{"compound": "amorphous In-Zn mixed oxide with a molar In-to-Zn ratio of 2:1", "system": "H atom (neighbours In at 1.85 Å (which has 4 O), In at 1.88 Å (4 O); nearest O at 2.57 and 2.59 Å) at an O vacancy holding two H (charge +1; as two H on metals; the missing O was bonded to 3 In and 1 Zn; nearest metals In at 2.2 Å, In at 2.2 Å, In at 2.5 Å, Zn at 2.6 Å and In at 3.3 Å)", "method": "LAK on r2SCAN geometries", "remark": "a learned potential made the glass; the structure isn't a minimum in HSE06; this form is never the stable one in HSE06", "site-projected s spin magnetisation (PAW sphere) [electrons]": 0.012}
{"compound": "surface reaction SiFCH3_ads → CH3_ads + SiF_ads over W(110)", "method": "r2SCAN+rVV10//rev-vdW-DF2", "remark": "the same calculation in rev-vdW-DF2 missed its lab check", "reaction barrier measured from the adsorbed reactant [eV]": 0.32}
{"compound": "a-SiO2 with OH coverage of 4.1 nm⁻²", "system": "Cl atom (in a molecule with no bond to the surface; bonded to Hf) of intact adsorbed HfCp2Cl2, coverage 0.69 per nm²", "method": "PBEsol ΔSCF on r2SCAN+rVV10 geometries", "remark": "its lab check passed, but had no case like this; one small patch, and a learned potential made the glass; the surface is metastable, as it has a lower form", "Cl 2p3/2 core ionization energy (relative to the vacuum level of the surface with no adsorbate, calibrated using one experimental peak) [eV]": 204.10}
{"compound": "OH-terminated m-HfO2(-111) (terminal OH: 2.3 nm⁻², bridging OH: 2.3 nm⁻²)", "system": "Ta atom (in Cl4Ta; bonded to 4 Cl, and to 2 O of the surface) of the adsorbed product of the step O-H* + TaCl5 → O-TaCl4* + HCl, coverage 0.76 per nm²", "method": "PBEsol ΔSCF on r2SCAN+rVV10 geometries", "remark": "not checked against measurements; the product may have lower forms; less sure for a transition metal in a compound", "Ta 4f7/2 core-level shift with respect to Ta bound to 5 Cl atoms in gaseous TaCl5 [eV]": -2.30}
{"compound": "orthorhombic iridium monosilicide(100) surface", "space_group": "No. 62", "system": "outer planes as cut: Si/Ir2/Si/Si at depths of 0.0/1.0/2.0/2.8 Å, axes: 5.6 × 3.3 × 6.3 Å", "method": "optB88-vdW//rev-vdW-DF2", "remark": "not checked against measurements", "surface energy σ [J m-2]": 2.56}
{"compound": "polar orthorhombic (Pca21) ZrO2 with Gd on 6.25% of the cation sites and F on 3.12% of the anion sites", "system": "stress-free, one quasi-random Zr30Gd2O62F2 cell, single domain, axis 1 the long one and 3 along the polarization as counted from fluorite", "method": "DFT (PBEsol)", "remark": "not checked against measurements", "stiffness coefficient C44 [GPa]": 77, "stiffness coefficient C55 [GPa]": 78, "stiffness coefficient C66 [GPa]": 111}
{"compound": "an extra Mo atom in organosilicate glass (SiCOH) with two methyl groups to three Si", "system": "charge +1, mean over cells", "method": "PBEsol on r2SCAN geometries", "remark": "not checked against measurements; the glass is a bond-switching model; a lower path may be missing; a saddle is unconfirmed", "activation barrier for moving 10 Å from the ground-state site [eV]": 1.89}
{"compound": "HCHO adsorbed on bare NiAl(110)", "system": "coverage 1.08 per nm², intact", "method": "r2SCAN+rVV10", "surface preparation energy (distortion to the adsorption geometry) [eV]": 0.41, "distortion energy of the adsorbate, E_dist,ads [eV]": 2.53, "adsorbate-surface interaction energy E_int at the adsorbed geometry [eV]": -4.30, "E_c^nl contribution to E_ads [eV]": -0.20, "adsorption-induced change in zero-point energy [eV]": 0.09, "maximum adsorbate vibrational wavenumber (harmonic approximation) [cm^-1]": 3116}
{"compound": "an antiparallel bilayer of CdI2-type ZnCl2 on H-MoTe2 in AbA BaC stacking", "system": "sites lettered from the bottom, anions in capitals, strained to a common lattice", "method": "r2SCAN+rVV10", "remark": "not checked against measurements", "VBM at K relative to the vacuum level above [eV]": -4.944, "wavefunction weight on layer 1 from the bottom at the valence band edge E_v [%]": 100, "wavefunction weight on layer 2 from the bottom at the valence band edge E_v [%]": 0.00, "E_CBM at K w.r.t. the vacuum above the top surface [eV]": -3.745, "CBM weight on layer 1 from the bottom [%]": 100, "CBM weight on layer 2 from the bottom [%]": 0.00}
{"compound": "oxidative addition Ir(acac)(CO) (g) + CH3OH (g) → IrH(CH3O)(acac)(CO) (g)", "system": "acac: acetylacetonate", "method": "PBE0-D3(BJ)//ωB97X-D3(BJ)", "remark": "the same calculation in ωB97M-V missed its lab check on transition metals' reaction enthalpies", "enthalpy of reaction at 298 K [kJ/mol]": -121.0}
{"compound": "amorphous Si3N4 with 4.3 NH2 and 4.3 NH per nm², carrying the product of Mo(C6H6)2 → Mo(C6H6)* + C6H6", "system": "reaction Mo(C6H6)* + H2 → MoH(C6H6)* + H* (with that H on an atom that held the fragment, with further changes of bonds), 1.16 nm² cell, gas at 10 Pa", "method": "transition-state theory on r2SCAN+rVV10", "remark": "not checked against measurements; a lower path may exist; includes a rearrangement of the surface; its edge-sharing tetrahedra may be unusually reactive; one patch of a glass that a learned potential made; the adsorbed molecule has a nearly broken bond; the precursor's own reaction is doubtful; the slab has a lower form", "E_a(from adsorbed state, 250 °C) in the Arrhenius rate law [eV]": 1.45, "log10 of the pre-exponential factor for the reaction from the adsorbed state in s⁻¹ at 250 °C": 13.0, "log10 of the rate constant from the adsorbed state in s⁻¹ at 250 °C": -1.0, "log10 of the site-normalized forward reaction rate in s⁻¹ at 250 °C, treating the reaction as irreversible": -10.2}
{"compound": "Ni adatom on freestanding monolayer 1T-HfSe2", "method": "hybrid DFT (HSE06)", "remark": "depends on the cell's size; the same atoms are lower as another defect; such values missed their lab check", "(2+/1+) defect level above the top of the valence band [eV]": -0.39, "(2+/1+) defect level below the bottom of the conduction band [eV]": 1.76, "vacuum-aligned ε(+2/+1) [eV]": -6.53}
{"compound": "rhombohedral Mg2 Ni3 P1", "space_group": "No. 166", "method": "DFT (PBEsol)", "remark": "not checked against measurements", "combined area of the spin-up and spin-down Fermi surfaces [Å⁻²]": 29.8, "mean Fermi velocity v_F [×10⁵ m/s]": 5.17, "N(E_F) [states/(eV atom)]": 0.539}
{"compound": "the reaction AlH2(N(CH3)3)* → AlH2* + N(CH3)3* on Ni(111)", "method": "RPBE//rev-vdW-DF2", "remark": "only an estimate, as no saddle converged; a reactant or product has no intact minimum; further bonds break past the saddle", "reaction barrier measured from the adsorbed reactant [eV]": 1.58}
{"compound": "tetragonal copper dialuminide", "space_group": "No. 140", "system": "Au(Al)", "method": "PBEsol on r2SCAN geometries", "remark": "not checked against measurements", "heat of solution of gold (references: bulk Au and bulk Al) [eV]": 0.05}
{"compound": "amorphous Ga-Zn oxide (Ga:Zn = 5:1)", "system": "Ga atom (with a share of the trapped electrons; neighbours O at 1.83, 1.93 and 1.94 Å; nearest metal Ga at 2.58 Å; 1.51 Å from the defect) at an O vacancy (charge 0; the missing O was bonded to 3 Ga; nearest metals Ga at 1.4 Å, Ga at 1.5 Å, Ga at 2.1 Å, Ga at 3.2 Å and Ga at 3.3 Å)", "method": "DFT (r2SCAN)", "remark": "such values missed their lab check; a learned potential made the glass", "C_Q (e²qQ/h) of ⁷¹Ga [MHz]": -22.1, "electric field gradient asymmetry parameter": 0.49}